Calculated properties

We ran r²SCAN on FeBe4 (I4/m) and found that its bulk modulus is 145 GPa.

We ran HSE06 on Ge3As2Te6 (Cm) and found that its calculated least direct gap is 0.65 eV.

We ran r²SCAN on LiCo3Ni4Si14 (C2/m) and found that its net moment is 0.0 μB/atom.

When LaZn2NbN4 (I-42m) is calculated with r²SCAN with independent particles and HSE06's gap, where absorption reaches 1 per μm (remark: by direct transitions alone, 1.06 eV above the indirect gap), the photon energy at which absorption reaches 1 per μm is 3.55 eV.

We ran r²SCAN+U on Mg5Ni8O13 (P3) and found that its net moment is 0.0 μB/atom.

When TiIrBi (F-43m) is calculated with r²SCAN, the shear modulus is 52 GPa and the Young's modulus is 140 GPa.

We ran r²SCAN on TiSnO3 (P-31c) and found that its net moment is 0.0 μB/atom.

When Ni8Pd (I4/mmm) is calculated with r²SCAN, the shear modulus is 99 GPa and the Young's modulus is 257 GPa.

We ran rev-vdW-DF2 on BF3 (boron(III) fluoride) (P63/m) and found that its calculated band gap is 8.0 eV.

We ran HSE06 on Na5Cu7O6 (Immm) and found that its energy of formation is -0.9 eV/atom.

We ran r²SCAN on LuSc6Se8 (Fm-3m) and found that its contrast of the reflectance between polarisations at 633 nm is 0 points, its mean ε2 of the transitions between bands from 800 to 2500 nm is 4.4, its mean absorption of a small sphere in water from 700 to 1350 nm is 30.1 μm² per μm³ and its mean absorption of a small sphere in water from 400 to 700 nm is 9.9 μm² per μm³.

We ran r²SCAN+U on CuSnF6 (P-1) and found that its bulk modulus is 29 GPa.

We ran r²SCAN on the V3N (101) surface (C2221) and found that its surface energy is 2.7 J/m2.

We ran r²SCAN+U on ZnNi4O5 (R-3m) and found that its volume is 9 Å³/atom.

We ran Boltzmann equation in PET-MAD, on a structure that the potential relaxed and DFT didn't on GeSiO4 (I-4) (temperature: 300) and found that its share of the lattice thermal conductivity that is tunnelling between modes at 300 K by the Boltzmann equation in a learned potential is 1.00 %, its share of the heat-carrying phonons' scattering that is by four-phonon collisions at 300 K by the Boltzmann equation in a learned potential is 28.0 %, its free path beyond which half of the heat is carried at 300 K by the Boltzmann equation in a learned potential is 26.0 nm, its lattice thermal conductivity along a at 300 K by the Boltzmann equation in a learned potential is 15.64 W/(m K), its lattice thermal conductivity along b at 300 K by the Boltzmann equation in a learned potential is 15.64 W/(m K) and its lattice thermal conductivity along c at 300 K by the Boltzmann equation in a learned potential is 10.84 W/(m K).

When the chalcopyrite-type zinc germanium diphosphide (116) surface is calculated with r²SCAN, the surface energy is 1.0 J/m2.

When Cs2Tl2PdSn2Te9 (P42/mcm) is calculated with Boltzmann equation in r²SCAN+rVV10, the share of the lattice thermal conductivity that is tunnelling between modes at 300 K by the Boltzmann equation in r2SCAN is 47.07 % and the mean width of the phonons, as a share of their frequency, at 300 K by the Boltzmann equation in r2SCAN is 6.05 %.

When KFe2Te2 (Cmmm) is calculated with r²SCAN (remark: the magnetic order is undecided), the net moment is 0.0 μB/atom.

When Ti4VC4N (I4/m) is calculated with r²SCAN, the volume is 10 Å³/atom.

We ran r²SCAN on CdSn12Te10S3 (R3) and found that its energy of formation is -0.3 eV/atom.

We ran r²SCAN+rVV10 on Pb3Bi2Te6 (P3112) and found that its volume is 35 Å³/atom.

We ran r²SCAN with spin-orbit coupling, by independent particles and with the shift to HSE06's gap on LiCu4B10C10N10I5 (P1) (gap: HSE06, wavelength: 589, thickness: 500) and found that its spread of the onset of absorption between polarisations with spin-orbit coupling is 2.29 eV, its limiting solar efficiency of a film 500 nm thick with spin-orbit coupling is 25.5 % and its electronic permittivity by independent particles with spin-orbit coupling is 6.84.

When Sc4Zr3O12 (scandium zirconate) (P-1) is calculated with Boltzmann equation in the hybrid HSE06, the share of the lattice thermal conductivity that is tunnelling between modes at 300 K by the Boltzmann equation in HSE06 is 28.76 %, the ratio of the best direction's lattice thermal conductivity to the worst's at 300 K by the Boltzmann equation in HSE06 is 1.29, the lattice thermal conductivity in HSE06 at 300 K in the worst direction is 3.10 W/(m K), the mean width of the phonons, as a share of their frequency, at 300 K by the Boltzmann equation in HSE06 is 3.54 % and the mean lattice thermal conductivity at 300 K by the Boltzmann equation in HSE06 is 3.45 W/(m K).

We ran HSEsol on Rb4LiSn8TeBr3Cl16 (P1) and found that its volume is 30 Å³/atom.

We ran r²SCAN on MnCo3 (P4/mmm) and found that its bulk modulus is 183 GPa.

We ran r²SCAN+U on the CoFeO3 (121) surface (Pnma) and found that its surface energy is 1.5 J/m2.

When ScVCoB6 (Pmma) is calculated with r²SCAN, the net moment is 0.0 μB/atom.

We ran HSE06+D3 on orthorhombic SiS2 (Ibam) and found that its calculated least direct gap is 4.24 eV, its density is 2.20 g/cm³ and its energy above competing phases is 9 meV/atom. In experiments on it, the density is 2020 kg/m³ (298 K).

When GaGe2Si2As (P3m1) is calculated with r²SCAN, the energy of formation is -0.1 eV/atom.

We ran r²SCAN+rVV10 on La4Bi3 (I4/mmm) (remark: the magnetic order is undecided) and found that its largest atomic moment is 0.06 μB, its magnetisation is 0.01 T, its size of the spin polarisation at Fermi level is 9 % and its lead of parallel spins over the best other order is 0.0 meV per magnetic atom.

When OsPtBeSi (P21) is calculated with r²SCAN, the net moment is 0.0 μB/atom.

We ran r²SCAN+U on BiAlMoO6 (Pna21) and found that its shear modulus is 89 GPa and its Young's modulus is 218 GPa.